First-principles data

rVV10 predicts that As substituting for Te (next to 2 Cd and 2 Hg) in Cd5Hg3Se6Te2 (P1) (1 in 4) (remark: doubtful: it includes the strain energy of another functional's geometry) has a substitution energy of 1.12 eV.
hybrid DFT (HSE06) predicts that B substituting for O in SrLa2AlO (P2/m) (1 in 6) has a substitution energy of 6.94 eV.
MACE-MPA-0 (machine-learned potential) gives Gd substituting for Mo in MoP2 (Cmc21) (1 in 12) a substitution energy of 1.37 eV.
DFT (LDA) gives a Bi-on-Sb substitution in cubic AgSrBaSb (No. 216) (1/8 substitution) (remark: doubtful: it includes the strain energy of another functional's geometry) a substitution energy of 0.24 eV.
optPBE-vdW predicts that a Ca-on-Y substitution (8-fold site) in tetragonal Ag2Y3La (No. 123) (1/12 substitution) has a substitution energy of -0.08 eV.
hybrid DFT (HSE06) gives a Sr-on-Ca substitution in rhombohedral Ni3PtCa2 (No. 166) (1/8 substitution) (remark: doubtful: it includes the strain energy of another functional's geometry) a substitution energy of 0.53 eV.
DFT-PBEsol predicts that a Co-on-Ni substitution in cubic NiSeS (No. 198) (1/8 substitution) has a substitution energy of -0.36 eV.
SCAN+rVV10 predicts that a Sn-on-S substitution in tetragonal PtS (1/16 substitution) (remark: doubtful: it includes the strain energy of another functional's geometry) has a substitution energy of 3.47 eV.
r²SCAN+rVV10 gives a Si-on-Zn substitution in wurtzite ZnSe (No. 186) (1/18 substitution) a substitution energy of 3.17 eV.
DFT-PBEsol predicts that Al substituting for Sn (5-fold site) in Ba2Pd4AuSn3 (C222) (1 in 9) has a substitution energy of 0.05 eV.
PET-OMat-S (machine-learned potential) gives a Mn-on-Co substitution in cubic Co4IrNb (No. 216) (1/16 substitution) a substitution energy of -0.02 eV.
r²SCAN+SOC predicts that a Ga-on-Al substitution in rhombohedral AlPtMo3Ti3 (No. 146) (1/4 substitution) (remark: doubtful: it includes the strain energy of another functional's geometry) has a substitution energy of -0.05 eV.